| crystal | theory | valence offset (film less substrate) [eV] | conduction offset (film less substrate) [eV] |
|---|---|---|---|
| molybdenum diselenide (0001) (P63/mmc)/lanthanum copper oxyselenide (100) (P4/nmm) junction | r2SCAN+rVV10 with HSE06 band edges | -0.68 | -1.90 |